Calculated properties

SrNpN2 (space group R-3m) by r2SCAN -> ρ_calc 8.85 g cm⁻³, energy above the convex hull of competing phases -49 meV atom⁻¹, E_coh per atom 5.32 eV atom⁻¹, Fermi-level density of states 0.33 per eV per atom
K2Zn3S4 (space group Ibam) by r2SCAN -> ρ_calc 3.26 g cm⁻³, energy above the convex hull of competing phases -4 meV atom⁻¹, E_coh per atom 3.14 eV atom⁻¹
cubic AgSc3O (space group #221) by r2SCAN -> ρ_calc 5.08 g cm⁻³, energy above the convex hull of competing phases 38 meV atom⁻¹, E_coh per atom 5.00 eV atom⁻¹, Fermi-level density of states 0.75 per eV per atom
W3TcGeAs5 (space group Cm) by r2SCAN -> ρ_calc 10.55 g cm⁻³, energy above the convex hull of competing phases -8 meV atom⁻¹, E_coh per atom 4.99 eV atom⁻¹, Fermi-level density of states 0.17 per eV per atom
cubic ThNF (space group #216) by r2SCAN -> ρ_calc 9.56 g cm⁻³, E_coh per atom 6.91 eV atom⁻¹
orthorhombic LaOSe (space group #64) by r2SCAN -> ρ_calc 6.16 g cm⁻³, energy above the convex hull of competing phases 29 meV atom⁻¹, E_coh per atom 5.94 eV atom⁻¹
hexagonal MoN2 (space group #194) by r2SCAN -> ρ_calc 7.27 g cm⁻³, energy above the convex hull of competing phases 32 meV atom⁻¹, E_coh per atom 5.48 eV atom⁻¹
2H-SiC (space group #186) by r2SCAN+rVV10 -> ρ_calc 3.23 g cm⁻³, energy above the convex hull of competing phases -319 meV atom⁻¹, E_coh per atom 6.58 eV atom⁻¹; vs experiment: density 3.2 g/cm³ (2H wurtzite, single crystal, X-ray density, X-ray diffraction); SiC (phase not stated): cohesive energy 1230 kJ/mol (298 K, enthalpy of atomization at 25 C)
rhombohedral W2BaCs2O8 (space group #166) by PBEsol -> ρ_calc 5.90 g cm⁻³
Sc2Hf (space group C2/m) by r2SCAN -> ρ_calc 6.25 g cm⁻³, E_coh per atom 4.79 eV atom⁻¹, Fermi-level density of states 0.754 per eV per atom
Sr3AuH5 (space group Cmcm) by r2SCAN -> ρ_calc 5.02 g cm⁻³, E_coh per atom 2.88 eV atom⁻¹
LiInI2 (space group I41/amd) by r2SCAN+rVV10 -> ρ_calc 4.47 g cm⁻³, energy above the convex hull of competing phases 77 meV atom⁻¹, E_coh per atom 2.65 eV atom⁻¹
tetragonal PtKH (space group #139) by r2SCAN+rVV10 -> ρ_calc 6.78 g cm⁻³, E_coh per atom 3.24 eV atom⁻¹, Fermi-level density of states 0.105 per eV per atom
hexagonal Al2Ir3La (space group #191) by r2SCAN -> ρ_calc 12.14 g cm⁻³, energy above the convex hull of competing phases 40 meV atom⁻¹, E_coh per atom 6.33 eV atom⁻¹, Fermi-level density of states 0.58 per eV per atom
rhombohedral Eu2PI (space group #166) by r2SCAN+rVV10 -> ρ_calc 6.18 g cm⁻³, energy above the convex hull of competing phases -66 meV atom⁻¹, E_coh per atom 4.12 eV atom⁻¹, Fermi-level density of states 0.41 per eV per atom
K2NaSb (space group P63/mmc) by r2SCAN -> ρ_calc 2.46 g cm⁻³, energy above the convex hull of competing phases -16 meV atom⁻¹, E_coh per atom 1.92 eV atom⁻¹
monoclinic Ir4Rh6Os (space group #12) by r2SCAN -> ρ_calc 17.12 g cm⁻³, energy above the convex hull of competing phases 15 meV atom⁻¹, E_coh per atom 6.30 eV atom⁻¹, Fermi-level density of states 0.94 per eV per atom
tetragonal SnRh5Ru2 (space group #123) by r2SCAN -> ρ_calc 12.08 g cm⁻³, energy above the convex hull of competing phases 25 meV atom⁻¹, E_coh per atom 5.51 eV atom⁻¹, Fermi-level density of states 0.77 per eV per atom
tetragonal GaNiLaGe2 (space group #107) by r2SCAN -> ρ_calc 7.33 g cm⁻³, energy above the convex hull of competing phases 9 meV atom⁻¹, E_coh per atom 4.51 eV atom⁻¹, Fermi-level density of states 0.37 per eV per atom
tetragonal RbBr2F (space group #129) by r2SCAN -> ρ_calc 3.63 g cm⁻³, energy above the convex hull of competing phases 21 meV atom⁻¹
hexagonal RuHfGe (space group #189) by r2SCAN -> ρ_calc 12.04 g cm⁻³, E_coh per atom 6.31 eV atom⁻¹, Fermi-level density of states 0.357 per eV per atom
rhombohedral Ni3Gd (space group #166) by r2SCAN -> ρ_calc 9.70 g cm⁻³, energy above the convex hull of competing phases -6 meV atom⁻¹, E_coh per atom 4.82 eV atom⁻¹, Fermi-level density of states 0.73 per eV per atom
hexagonal CuTmO2 (space group #194) by r2SCAN -> ρ_calc 7.56 g cm⁻³, energy above the convex hull of competing phases 25 meV atom⁻¹
calcite LuBO3 (space group #167) by r2SCAN -> ρ_calc 6.84 g cm⁻³, energy above the convex hull of competing phases 8 meV atom⁻¹, E_coh per atom 7.09 eV atom⁻¹; vs experiment: LuBO3 (phase not stated): density 6.9 g/cm³